We ran HSE06 on Cu3SbSe4 (space group #121) (uniaxial [001] strain of +1%) and found that its calculated band gap is 0.00 eV. As measured, unstrained Cu3SbSe4 (I-42m) has a band gap of 0.31 eV (300 K, reported gaps scatter widely, probably defects, absorption).

When Fe7Pd (space group #47) is calculated with EAM (force field), the lowest optical phonon at the zone centre (negative if imaginary) is 76.56 cm⁻¹.

When UPt4Ag (space group #216) is calculated with PET-OMat-S (machine-learned potential), the bulk modulus is 178 GPa.

When IrNiCu3Al5 (space group #99) is calculated with r2SCAN+rVV10, the formation energy is -0.47 eV/atom.

We ran WC on In5AlN4Sb2 (space group P3m1) and found that its density of states within about 0.4 eV of the Fermi level is 0.248 states/eV per atom.

When Al5Ga3As6Sb2 (space group #8) is calculated with PBEsol, the formation energy is -0.28 eV/atom.

We ran r2SCAN on Ag2Zn2AlGaSe6 (space group #1) (uniaxial [010] strain of -1.5%) and found that its hole mass (harmonic mean over directions) is 0.872 m_e, its energy relative to the unstrained cell is 1.044 meV/atom and its uniaxial stress, positive in tension is -0.928 GPa.

When δ-AuSn (space group P63/mmc) (+2% biaxial strain in the (0001) plane) is calculated with AM05, the density of states within about 0.2 eV of the Fermi level is 0.339 states/eV per atom, the mean Fermi velocity is 11.51 10⁵ m/s, the energy relative to the unstrained cell is 8.810 meV/atom and the mean in-plane stress, positive in tension is 2.920 GPa.

When Ag2SbInTe4 (space group #5) (fixed Ag2SbGaTe4 cell) is calculated with r2SCAN0, the calculated band gap is 1.64 eV.

We ran PBEsol+DMFT on PtMn (space group #123) and found that its largest lasting moment of a d shell in the paramagnet is 3.753 μB and its largest instantaneous moment of a d shell is 3.885 μB.

We ran r2SCAN on HfZrAg (space group P4/nmm) and found that its density is 10.04 g/cm³ and its mean distance to the nearest neighbour is 2.998 Å.

When Y5Ti3N8 (space group #166) is calculated with r2SCAN+SOC (remark: doubtful: it includes the strain energy of another functional's geometry), the formation energy is -1.82 eV/atom.

When CsKTi2O12I2 (space group #5) is calculated with vdW-DF2, the calculated smallest direct gap is 2.024 eV.

We ran PBEsol on BaSrY2O5 (space group P-1) (P-1 order with 0% unlike pairs) and found that its energy relative to the Cm order is -3.776 meV/atom.

We ran PET-OMat-S (machine-learned potential) on Cd3Ag2Zn2P4 (space group #164) and found that its volume is 19.8 Å³/atom.

When Ni2AuCuSn4 (space group #164) is calculated with r2SCAN, the formation energy is -0.15 eV/atom.